| Formula | Space group | Theory | Remark | Energy of mixing from KNaSe and CsNaSe in the F-43m structure [meV/atom] |
|---|---|---|---|---|
| CsKNa2Se2 | P-4m2 | hybrid DFT (HSE06) | doubtful: it includes the strain energy of another functional's geometry | 9.147 |
| Cs3KNa4Se4 | P-43m | PET-OMAD-S (machine-learned potential) | doubtful: the cell and its end members may not have kept one structure | 5.571 |